{"formula": "FeNa4I6F", "sg": "F-43m, No. 216", "xc": "r2SCAN+U+rVV10", "sizes of spin moments (with spin-orbit coupling, Fe) [μB]": 3.92}
{"formula": "V2Mn3Si3O12", "sg": "P-1, No. 2", "xc": "r2SCAN+U", "mean Bader basin volume (Mn) [Å³]": 10.1, "mean Bader basin volume (V) [Å³]": 7.7, "mean Bader basin volume (Si) [Å³]": 2.8, "mean Bader basin volume (O) [Å³]": 12.8}
{"formula": "Ba3B2Se6", "sg": "C2/m, No. 12", "xc": "r2SCAN+rVV10", "electron mass (at 2° from [101]) [m_e]": 0.76, "electron mass (at 25° from a) [m_e]": 1.3, "electron mass (along b) [m_e]": 1.6}
{"formula": "TlBa6I5", "sg": "C2/m", "xc": "r2SCAN+rVV10", "plasma frequency [eV]": 2.50, "rms Fermi velocity [×10⁵ m/s]": 5.04, "resistivity times mean free path [×10⁻¹⁶ Ω m²]": 40.5, "lowest plasma frequency [eV]": 2.33, "highest plasma frequency [eV]": 2.58, "resistivity times mean free path along best axis [×10⁻¹⁶ Ω m²]": 37.8}
{"formula": "Cs3TlCe2S6", "sg": "C2/m", "xc": "HSE", "computed least direct gap [eV]": 1.48, "computed band gap with spin-orbit coupling [eV]": 1.22, "computed least direct gap with spin-orbit coupling [eV]": 1.32}
{"formula": "TaZr2Ge2", "sg": "P4/mbm, No. 127", "xc": "r²SCAN", "colour CIELAB (L*)": 73, "colour CIELAB (a*)": 1, "colour CIELAB (b*)": 2, "colour CIELAB (C*)": 3}
{"formula": "Ga9Pt2Tm3", "sg": "Immm, No. 71", "xc": "r²SCAN", "mean interband ε2 from 800 to 2500 nm": 30}
{"formula": "(NH4)4P4S8·2H2O", "sg": "Pbam, No. 55", "xc": "r²SCAN", "r2SCAN gap without the coupling [eV]": 2.92}